| formula | case | method | remark | mean length of the bonds involved in the stretch [Å] | Cartesian interatomic force constant along the bond [eV/Å²] |
|---|---|---|---|---|---|
| clean (110) surface of tungsten | band of the C-H stretch of CH3 bonded to Si and W (the lower in wavenumber of 2 such; 2 modes per cell) at the reacting site after the step SiMe3(NMe2) → SiMe3* + NMe2*, supercell cross-section 1.1 nm² | r²SCAN+rVV10 | the product may have lower forms | 1.129 | 20.5 |
| Ru(0001), with a quarter layer of O in hcp hollows (2×2) | band of the C-C stretch of CH bonded to two C and Ru (the 3rd highest in wavenumber of 4 such; one mode per cell) at the reacting site after the step RuCp2 → Ru(C5H5)* + C5H5*, supercell cross-section 1.0 nm² | r²SCAN+rVV10 | the product may have lower forms | 1.429 | 27.9 |